Computed values

PET-OMat-S (machine-learned potential) run on MgLaNi2Ga2 in P-3m1 (remark: without LO-TO splitting) finished: highest zone-center phonon frequency = 293 cm-1
DFT (r2SCAN) run on NbVAl6 in P4/mmm, neutral Al vacancy (next to 8 Al and 4 V), 32-atom cell, from the pure elements finished: formation energy = 2.4 eV
PET-OMat-S (machine-learned potential) run on BaPdTe in I41md, (100) surface, 9.2 Å film finished: surface energy = 0.6 J/m2
DFT-LDA run on Mg2Cd2S3Se in No. 65, neutral cadmium-on-magnesium antisite, 32-atom host supercell, chemical potentials taken from the elemental phases (remark: doubtful: it includes the strain energy of another functional's geometry) finished: formation energy = 1.7 eV
hybrid DFT (HSE06) run on Ni-Cu compound Ni2Cu7 in No. 162, (10-10) face, 7.5 Å thick film (remark: doubtful: it includes the strain energy of another functional's geometry) finished: surface energy = 1.8 J/m2
AM05 run on magnesium vanadium oxide (MgVO3) in No. 63, tungsten at the vanadium position, 1 of 8 replaced finished: net spin moment of the cell = 7 μB, largest spin moment on one atom = 0.988 μB
DFT (r2SCAN) run on V3Mo2 in R-3m, (11-20) surface, 8.5 Å film finished: surface energy = 2.9 J/m2
r2SCAN+rVV10 run on Sr-In-Al compound Sr2In2Al in No. 12, (001) face, 10.5 Å thick film finished: density of states within about 0.2 eV of the Fermi level = 0.488 states/eV per atom
DFT (PBEsol) run on Ta-Mo compound Ta5Mo2 in No. 139, (001) face, 11.4 Å thick film finished: calculated band gap = 0.0 eV
HISS run on Mg-La-Y compound MgLa2Y in No. 119, (100) face, 7.4 Å thick film (remark: doubtful: it includes the strain energy of another functional's geometry) finished: surface energy = 0.8 J/m2
DFT (r2SCAN) run on Pd-Ag-Ga compound Pd6AgGa2 in No. 69 finished: formation energy = -0.4 eV/atom
hybrid DFT (HSE06) run on Pd-Cu-Sn compound Pd2CuSn4 in No. 166, (10-11) face, 3.7 Å thick film finished: work function = 4.4 eV
DFT (r2SCAN) run on cubic scandium nitride, molybdenum at the scandium position, 1 of 16 replaced finished: substitution energy = 3.6 eV
DFT (PBEsol) run on Hf-Al compound Hf5Al11 in No. 99 finished: density of states within about 0.4 eV of the Fermi level = 0.382 states/eV per atom
DFT (PBEsol) run on Mg-Ru-Ga compound Mg2RuGa in No. 194, (10-10) face, 7.5 Å thick film finished: work function = 3.6 eV
AM05+U run on potassium gold copper phosphide (K4AuCuP2) in No. 12 finished: volume = 27 Å³/atom